Relaxed structures from a DFT study of interstitial V at the Frank partial of interstitial type in Si (Fd-3m)

They can include metastable forms and reference structures, such as a clean host or a free molecule. Learned potentials proposed many of the starting structures, and made any amorphous part.

The defect in the dipole's cell (Si624V, charge +1, net moment 4 μB), relaxed in r2SCAN:
625
Lattice="20.0514 -20.3168 -0.0005 20.2121 20.3168 -0.0013 0 0 15.3992" pbc="T T T"
Si 25.358 -12.397 0.02
Si 18.648 -9.76 0.018
Si 14.126 -9.15 0.003
Si 20.896 -9.016 0.038
Si 14.137 -6.762 0.042
Si 25.568 6.792 0.041
Si 18.799 9.02 0.039
Si 25.585 9.187 0.003
Si 21.047 9.77 0.018
Si 14.337 12.397 0.018
Si 25.372 -10.055 0.057
Si 27.657 -9.529 0.101
Si 27.652 -7.149 0.114
Si 20.915 -6.667 0.078
Si 29.922 -6.589 0.119
Si 23.193 -5.988 0.098
Si 16.371 -5.894 0.067
Si 29.948 -4.201 0.144
Si 23.226 -3.616 0.137
Si 16.38 -3.515 0.117
Si 11.798 -2.808 0.12
Si 18.658 -2.738 0.127
Si 21.038 2.748 0.131
Si 27.951 2.882 0.095
Si 23.319 3.53 0.122
Si 16.452 3.604 0.14
Si 23.335 5.912 0.069
Si 16.496 5.979 0.1
Si 9.778 6.559 0.131
Si 18.775 6.669 0.079
Si 12.042 7.138 0.118
Si 12.04 9.518 0.1
Si 14.323 10.053 0.058
Si 25.51 -2.924 0.159
Si 18.704 -0.366 0.191
Si 20.978 0.376 0.189
Si 14.165 2.894 0.167
Si 9.757 4.163 0.176
Si 25.445 -0.514 0.269
Si 14.172 0.474 0.279
Si 11.911 -0.293 0.425
Si 27.695 0.149 0.424
Si 31.36 1.366 1.431
Si 8.296 -1.336 1.472
Si 6.008 -1.134 1.597
Si 33.705 -1.106 1.649
Si 33.655 1.161 1.628
Si 35.821 -1.938 1.742
Si 5.95 1.127 1.655
Si 3.839 1.956 1.739
Si 37.807 1.983 1.733
Si 22.082 18.349 1.732
Si 19.934 19.159 1.75
Si 19.742 -19.147 1.751
Si 17.562 -15.993 1.836
Si 6.384 -4.763 1.84
Si 8.502 -3.631 1.84
Si 31.192 3.698 1.823
Si 33.327 4.807 1.841
Si 22.129 16.008 1.835
Si 24.117 -16.062 1.869
Si 19.757 -15.203 1.855
Si 26.442 -13.254 1.944
Si 13.091 -13.183 1.868
Si 19.755 -12.872 1.898
Si 15.275 -12.22 1.888
Si 21.99 -12.147 1.919
Si 15.278 -9.863 1.926
Si 10.817 -9.556 1.891
Si 17.506 -9.015 1.946
Si 10.857 -7.181 1.887
Si 33.331 -4.738 1.895
Si 35.622 -4.243 1.867
Si 6.362 4.738 1.898
Si 28.864 7.244 1.885
Si 22.197 9.032 1.946
Si 28.893 9.618 1.889
Si 24.424 9.89 1.924
Si 17.706 12.154 1.918
Si 24.432 12.248 1.886
Si 19.939 12.883 1.896
Si 26.613 13.228 1.865
Si 13.252 13.253 1.944
Si 19.935 15.215 1.853
Si 28.741 -10.446 2.03
Si 22.009 -9.813 1.961
Si 24.285 -9.191 1.985
Si 31.004 -7.507 2.037
Si 24.302 -6.829 2.02
Si 17.518 -6.654 1.988
Si 26.584 -6.221 2.045
Si 12.98 -6.023 1.971
Si 19.78 -5.884 2.007
Si 12.966 -3.589 2.035
Si 19.807 -3.521 2.048
Si 15.227 -2.734 2.05
Si 24.476 2.733 2.05
Si 19.884 3.529 2.049
Si 26.733 3.624 2.036
Si 19.917 5.893 2.007
Si 26.749 6.073 1.964
Si 13.109 6.205 2.047
Si 22.18 6.669 1.987
Si 15.389 6.826 2.021
Si 8.695 7.492 2.041
Si 15.411 9.189 1.985
Si 17.685 9.818 1.96
Si 10.957 10.433 2.029
Si 26.612 -3.815 2.079
Si 28.92 -3.268 2.121
Si 22.094 -2.796 2.066
Si 22.108 -0.418 2.124
Si 17.567 0.422 2.124
Si 17.595 2.798 2.068
Si 10.791 3.156 2.136
Si 13.07 3.799 2.083
Si 15.301 -0.339 2.177
Si 24.372 0.337 2.177
V 28.873 1.645 2.209
Si 28.759 -0.881 2.436
Si 10.875 0.719 2.425
Si 8.823 -0.067 3.334
Si 30.822 0.13 3.361
Si 5.031 -1.925 3.544
Si 32.493 -1.579 3.559
Si 2.875 -1.158 3.647
Si 36.803 1.173 3.646
Si 7.15 1.597 3.575
Si 34.65 1.953 3.563
Si 20.754 -18.342 3.68
Si 36.833 -1.14 3.661
Si 2.84 1.155 3.664
Si 18.92 18.354 3.678
Si 20.832 -16.001 3.775
Si 23.048 -15.264 3.797
Si 16.474 -15.221 3.768
Si 23.079 -12.951 3.841
Si 16.436 -12.9 3.81
Si 18.648 -12.097 3.827
Si 11.97 -10.197 3.819
Si 9.708 -6.532 3.803
Si 5.18 -4.213 3.756
Si 9.726 -4.144 3.788
Si 32.246 -3.875 3.815
Si 7.445 3.881 3.82
Si 34.516 4.244 3.759
Si 30.001 4.265 3.79
Si 30.026 6.638 3.808
Si 32.153 7.766 3.8
Si 25.586 9.183 3.85
Si 27.742 10.26 3.817
Si 21.052 12.111 3.825
Si 27.785 12.624 3.796
Si 23.263 12.921 3.807
Si 16.615 12.959 3.839
Si 23.225 15.242 3.765
Si 16.642 15.273 3.794
Si 18.858 16.012 3.773
Si 25.358 -12.396 3.87
Si 25.372 -10.054 3.908
Si 18.65 -9.757 3.869
Si 14.129 -9.145 3.855
Si 20.898 -9.013 3.889
Si 14.138 -6.758 3.893
Si 20.919 -6.663 3.928
Si 23.198 -5.981 3.949
Si 16.372 -5.892 3.918
Si 23.334 5.911 3.913
Si 16.496 5.979 3.949
Si 18.775 6.669 3.928
Si 25.569 6.786 3.888
Si 18.799 9.02 3.888
Si 21.047 9.77 3.867
Si 14.323 10.053 3.908
Si 14.337 12.397 3.87
Si 27.657 -9.529 3.952
Si 27.653 -7.147 3.969
Si 29.923 -6.589 3.985
Si 29.943 -4.201 4.041
Si 23.234 -3.607 3.987
Si 16.381 -3.514 3.968
Si 25.521 -2.908 4.016
Si 11.798 -2.808 3.97
Si 18.659 -2.738 3.978
Si 18.704 -0.366 4.042
Si 20.979 0.375 4.042
Si 21.038 2.747 3.976
Si 14.165 2.894 4.017
Si 27.913 3.005 4.037
Si 23.319 3.53 3.964
Si 16.451 3.604 3.99
Si 9.757 4.163 4.026
Si 9.778 6.559 3.981
Si 12.042 7.138 3.969
Si 12.04 9.519 3.952
Si 25.496 -0.492 4.12
Si 14.172 0.474 4.129
Si 11.911 -0.293 4.276
Si 27.759 0.225 4.262
Si 8.295 -1.336 5.322
Si 31.399 1.379 5.345
Si 6.008 -1.134 5.446
Si 33.704 -1.109 5.494
Si 5.949 1.127 5.505
Si 33.682 1.154 5.464
Si 19.741 -19.147 5.6
Si 35.82 -1.944 5.578
Si 3.839 1.956 5.589
Si 37.807 1.983 5.583
Si 22.081 18.349 5.581
Si 19.934 19.159 5.598
Si 24.118 -16.062 5.719
Si 17.564 -15.992 5.687
Si 19.758 -15.202 5.705
Si 13.091 -13.191 5.722
Si 19.757 -12.871 5.748
Si 15.273 -12.222 5.74
Si 10.813 -9.561 5.743
Si 10.856 -7.184 5.739
Si 6.384 -4.763 5.69
Si 33.33 -4.73 5.747
Si 35.624 -4.246 5.716
Si 8.502 -3.63 5.69
Si 31.196 3.675 5.692
Si 6.362 4.738 5.748
Si 33.314 4.799 5.691
Si 28.846 7.233 5.744
Si 28.888 9.61 5.743
Si 24.433 12.247 5.735
Si 19.94 12.883 5.746
Si 26.613 13.229 5.716
Si 19.935 15.214 5.702
Si 22.129 16.008 5.684
Si 26.443 -13.254 5.794
Si 21.991 -12.145 5.769
Si 15.277 -9.866 5.777
Si 22.011 -9.81 5.811
Si 24.286 -9.186 5.835
Si 17.505 -9.015 5.797
Si 17.519 -6.654 5.838
Si 12.978 -6.025 5.822
Si 26.723 6.071 5.826
Si 22.182 6.668 5.836
Si 22.197 9.03 5.794
Si 15.411 9.189 5.835
Si 17.686 9.818 5.81
Si 24.425 9.888 5.773
Si 17.706 12.154 5.767
Si 13.251 13.258 5.792
Si 28.741 -10.445 5.881
Si 31.005 -7.509 5.895
Si 24.306 -6.824 5.871
Si 26.587 -6.21 5.896
Si 19.781 -5.882 5.857
Si 26.62 -3.803 5.933
Si 12.965 -3.59 5.886
Si 19.81 -3.519 5.898
Si 22.098 -2.792 5.916
Si 15.226 -2.734 5.9
Si 24.457 2.738 5.9
Si 17.596 2.798 5.917
Si 19.885 3.529 5.898
Si 26.701 3.633 5.949
Si 13.071 3.799 5.933
Si 19.918 5.893 5.855
Si 13.109 6.205 5.897
Si 15.389 6.825 5.871
Si 8.695 7.493 5.891
Si 10.958 10.432 5.883
Si 28.9 -3.168 5.984
Si 22.121 -0.416 5.972
Si 15.301 -0.34 6.027
Si 24.389 0.342 6.025
Si 17.567 0.422 5.974
Si 10.791 3.156 5.986
Si 28.825 -0.728 6.269
Si 10.874 0.719 6.275
Si 8.822 -0.067 7.185
Si 30.861 0.085 7.19
Si 5.03 -1.924 7.393
Si 32.529 -1.584 7.427
Si 7.148 1.597 7.426
Si 34.655 1.946 7.41
Si 20.753 -18.342 7.53
Si 2.874 -1.158 7.496
Si 36.826 -1.142 7.505
Si 2.839 1.155 7.513
Si 36.807 1.171 7.499
Si 18.915 18.354 7.523
Si 20.832 -16.001 7.625
Si 23.049 -15.264 7.647
Si 16.47 -15.223 7.617
Si 5.179 -4.212 7.605
Si 9.725 -4.143 7.639
Si 29.969 4.183 7.638
Si 34.513 4.237 7.606
Si 32.128 7.732 7.648
Si 27.784 12.624 7.646
Si 23.225 15.242 7.614
Si 16.643 15.272 7.645
Si 18.859 16.011 7.622
Si 23.08 -12.95 7.691
Si 16.436 -12.901 7.66
Si 25.359 -12.395 7.72
Si 18.649 -12.097 7.677
Si 11.958 -10.222 7.669
Si 18.651 -9.756 7.718
Si 14.119 -9.158 7.704
Si 20.9 -9.01 7.739
Si 14.134 -6.767 7.743
Si 9.707 -6.532 7.654
Si 32.245 -3.873 7.668
Si 7.444 3.881 7.67
Si 29.993 6.572 7.656
Si 25.561 6.797 7.749
Si 18.8 9.02 7.737
Si 25.582 9.189 7.704
Si 21.048 9.769 7.716
Si 27.741 10.261 7.669
Si 21.052 12.11 7.674
Si 14.337 12.399 7.718
Si 23.264 12.92 7.656
Si 16.615 12.958 7.689
Si 25.373 -10.052 7.758
Si 27.658 -9.525 7.801
Si 27.654 -7.144 7.818
Si 20.922 -6.659 7.778
Si 29.918 -6.566 7.829
Si 23.201 -5.974 7.799
Si 16.369 -5.897 7.767
Si 23.241 -3.598 7.838
Si 16.38 -3.517 7.817
Si 11.797 -2.808 7.82
Si 18.658 -2.739 7.827
Si 21.035 2.748 7.829
Si 27.913 2.821 7.84
Si 23.313 3.531 7.822
Si 16.453 3.604 7.839
Si 23.33 5.912 7.766
Si 16.497 5.979 7.799
Si 9.778 6.558 7.831
Si 18.776 6.669 7.778
Si 12.043 7.137 7.819
Si 12.041 9.517 7.803
Si 14.323 10.055 7.757
Si 29.936 -4.169 7.874
Si 25.528 -2.892 7.865
Si 18.708 -0.367 7.89
Si 20.984 0.376 7.89
Si 14.166 2.893 7.866
Si 9.757 4.162 7.876
Si 25.518 -0.47 7.977
Si 14.171 0.473 7.979
Si 11.911 -0.294 8.125
Si 27.778 0.296 8.116
Si 8.294 -1.335 9.172
Si 31.383 1.359 9.176
Si 6.006 -1.134 9.297
Si 33.67 1.151 9.307
Si 35.841 -1.946 9.437
Si 33.733 -1.111 9.354
Si 5.947 1.127 9.356
Si 3.836 1.956 9.441
Si 37.809 1.981 9.436
Si 22.079 18.349 9.428
Si 19.93 19.158 9.445
Si 19.743 -19.148 9.452
Si 17.563 -15.994 9.535
Si 6.383 -4.761 9.54
Si 8.501 -3.629 9.54
Si 31.194 3.657 9.536
Si 33.31 4.791 9.539
Si 22.129 16.007 9.533
Si 24.117 -16.062 9.569
Si 19.758 -15.203 9.554
Si 26.443 -13.254 9.644
Si 13.086 -13.2 9.567
Si 19.758 -12.872 9.597
Si 15.269 -12.226 9.588
Si 21.991 -12.145 9.619
Si 15.275 -9.869 9.625
Si 10.81 -9.566 9.592
Si 17.504 -9.016 9.646
Si 10.856 -7.188 9.588
Si 33.33 -4.733 9.594
Si 35.625 -4.246 9.566
Si 6.362 4.738 9.598
Si 28.841 7.222 9.588
Si 22.196 9.031 9.646
Si 28.888 9.602 9.591
Si 24.422 9.892 9.626
Si 17.707 12.153 9.617
Si 24.431 12.25 9.587
Si 19.94 12.883 9.595
Si 26.611 13.231 9.565
Si 13.252 13.257 9.642
Si 19.936 15.214 9.551
Si 28.741 -10.445 9.729
Si 22.011 -9.81 9.66
Si 24.287 -9.185 9.684
Si 31.002 -7.5 9.737
Si 24.307 -6.822 9.72
Si 17.518 -6.655 9.688
Si 26.587 -6.207 9.744
Si 12.977 -6.027 9.671
Si 19.78 -5.882 9.706
Si 12.965 -3.591 9.735
Si 19.81 -3.519 9.748
Si 15.226 -2.735 9.749
Si 26.728 3.61 9.745
Si 19.917 5.893 9.707
Si 26.724 6.05 9.671
Si 13.11 6.203 9.746
Si 22.179 6.669 9.688
Si 15.39 6.825 9.72
Si 8.695 7.493 9.74
Si 15.412 9.188 9.683
Si 17.686 9.817 9.659
Si 10.957 10.437 9.729
Si 26.622 -3.8 9.779
Si 28.9 -3.157 9.831
Si 22.098 -2.79 9.765
Si 22.122 -0.414 9.822
Si 17.566 0.422 9.822
Si 24.47 2.744 9.752
Si 17.595 2.798 9.768
Si 10.792 3.155 9.835
Si 19.884 3.529 9.75
Si 13.071 3.798 9.782
Si 15.3 -0.34 9.875
Si 24.388 0.348 9.873
Si 28.812 -0.717 10.121
Si 10.874 0.719 10.125
Si 8.822 -0.066 11.034
Si 30.857 0.08 11.032
Si 5.026 -1.923 11.244
Si 32.53 -1.585 11.271
Si 2.869 -1.158 11.346
Si 36.8 1.171 11.349
Si 7.149 1.597 11.274
Si 34.645 1.943 11.255
Si 20.749 -18.344 11.385
Si 36.84 -1.142 11.361
Si 2.836 1.154 11.366
Si 18.926 18.354 11.378
Si 20.831 -16.002 11.474
Si 23.048 -15.264 11.496
Si 16.471 -15.224 11.465
Si 23.079 -12.951 11.541
Si 16.436 -12.903 11.507
Si 18.648 -12.098 11.525
Si 11.958 -10.223 11.516
Si 9.707 -6.532 11.501
Si 5.179 -4.212 11.456
Si 9.725 -4.144 11.487
Si 32.247 -3.874 11.515
Si 7.444 3.881 11.519
Si 29.97 4.176 11.481
Si 34.515 4.235 11.452
Si 29.994 6.568 11.5
Si 32.127 7.73 11.493
Si 27.739 10.261 11.513
Si 21.051 12.111 11.525
Si 27.784 12.624 11.493
Si 23.262 12.922 11.508
Si 16.616 12.957 11.539
Si 23.224 15.243 11.465
Si 16.645 15.271 11.493
Si 18.86 16.011 11.472
Si 25.359 -12.396 11.569
Si 25.373 -10.053 11.606
Si 18.651 -9.757 11.567
Si 27.658 -9.527 11.65
Si 14.119 -9.159 11.553
Si 20.899 -9.011 11.588
Si 14.134 -6.768 11.592
Si 20.921 -6.661 11.627
Si 23.2 -5.975 11.647
Si 16.368 -5.897 11.616
Si 23.331 5.911 11.618
Si 16.497 5.979 11.649
Si 18.776 6.669 11.629
Si 25.564 6.79 11.591
Si 18.799 9.02 11.588
Si 25.583 9.185 11.553
Si 12.041 9.517 11.648
Si 21.047 9.77 11.568
Si 14.324 10.053 11.606
Si 14.339 12.396 11.566
Si 27.654 -7.146 11.664
Si 29.918 -6.568 11.675
Si 29.937 -4.173 11.715
Si 23.239 -3.6 11.686
Si 16.379 -3.518 11.667
Si 25.525 -2.894 11.712
Si 11.798 -2.809 11.669
Si 18.657 -2.739 11.676
Si 18.703 -0.367 11.738
Si 20.977 0.376 11.736
Si 21.037 2.748 11.679
Si 27.908 2.818 11.673
Si 14.165 2.893 11.717
Si 23.318 3.53 11.67
Si 16.452 3.604 11.69
Si 9.757 4.162 11.726
Si 9.778 6.558 11.68
Si 12.043 7.137 11.667
Si 25.512 -0.472 11.824
Si 14.172 0.473 11.828
Si 11.911 -0.294 11.975
Si 27.77 0.296 11.971
Si 8.294 -1.336 13.02
Si 31.376 1.357 13.018
Si 6.006 -1.134 13.146
Si 33.733 -1.114 13.199
Si 5.95 1.127 13.205
Si 33.663 1.149 13.156
Si 19.733 -19.147 13.306
Si 35.841 -1.947 13.286
Si 3.839 1.956 13.289
Si 37.795 1.981 13.29
Si 22.079 18.35 13.283
Si 19.931 19.159 13.302
Si 24.117 -16.062 13.419
Si 17.561 -15.994 13.385
Si 19.757 -15.204 13.404
Si 13.09 -13.196 13.412
Si 19.755 -12.873 13.446
Si 15.272 -12.225 13.435
Si 10.812 -9.562 13.439
Si 10.856 -7.185 13.436
Si 6.383 -4.762 13.39
Si 33.335 -4.738 13.438
Si 35.627 -4.248 13.414
Si 8.502 -3.63 13.389
Si 31.2 3.661 13.377
Si 6.361 4.738 13.447
Si 33.315 4.795 13.385
Si 28.844 7.231 13.43
Si 28.888 9.609 13.436
Si 24.432 12.249 13.436
Si 19.939 12.884 13.446
Si 26.612 13.23 13.414
Si 19.935 15.215 13.403
Si 22.128 16.009 13.385
Si 26.442 -13.254 13.493
Si 21.99 -12.147 13.468
Si 15.276 -9.868 13.473
Si 22.009 -9.812 13.509
Si 24.285 -9.189 13.533
Si 17.504 -9.016 13.495
Si 17.517 -6.655 13.537
Si 12.978 -6.026 13.52
Si 26.728 6.057 13.52
Si 22.182 6.668 13.539
Si 22.197 9.031 13.496
Si 15.411 9.189 13.534
Si 17.685 9.819 13.51
Si 24.424 9.891 13.474
Si 17.706 12.154 13.468
Si 13.254 13.253 13.49
Si 28.741 -10.446 13.578
Si 31.005 -7.509 13.579
Si 24.304 -6.827 13.568
Si 26.585 -6.214 13.592
Si 19.779 -5.884 13.555
Si 26.618 -3.809 13.624
Si 12.965 -3.59 13.584
Si 19.807 -3.521 13.597
Si 22.094 -2.794 13.613
Si 15.226 -2.735 13.599
Si 24.468 2.738 13.606
Si 17.596 2.798 13.618
Si 19.886 3.529 13.6
Si 26.726 3.614 13.576
Si 13.07 3.799 13.632
Si 19.919 5.893 13.558
Si 13.109 6.205 13.596
Si 15.389 6.825 13.571
Si 8.695 7.492 13.59
Si 10.958 10.432 13.576
Si 28.9 -3.175 13.671
Si 22.108 -0.417 13.667
Si 15.301 -0.34 13.726
Si 24.369 0.341 13.713
Si 17.567 0.422 13.672
Si 10.791 3.156 13.685
Si 28.804 -0.742 13.967
Si 10.875 0.719 13.974
Si 8.823 -0.068 14.883
Si 30.853 0.054 14.86
Si 5.031 -1.924 15.093
Si 32.53 -1.599 15.112
Si 7.15 1.597 15.124
Si 34.626 1.946 15.11
Si 20.754 -18.343 15.23
Si 2.875 -1.158 15.197
Si 36.828 -1.142 15.215
Si 2.84 1.155 15.213
Si 36.785 1.171 15.206
Si 18.917 18.355 15.232
Si 20.831 -16.001 15.324
Si 23.048 -15.264 15.346
Si 16.471 -15.224 15.316
Si 5.18 -4.213 15.306
Si 9.726 -4.143 15.337
Si 29.996 4.246 15.314
Si 34.513 4.24 15.302
Si 30.016 6.622 15.343
Si 32.148 7.754 15.34
Si 27.785 12.625 15.343
Si 23.225 15.243 15.315
Si 16.643 15.273 15.345
Si 18.858 16.012 15.323
Si 23.078 -12.951 15.39
Si 16.434 -12.902 15.357
Si 18.646 -12.099 15.375
Si 11.966 -10.206 15.365
Si 9.708 -6.532 15.351
Si 32.255 -3.886 15.362
Si 7.444 3.881 15.369
Si 27.742 10.261 15.363
Si 21.051 12.111 15.375
Si 23.263 12.921 15.357
Si 16.615 12.959 15.39
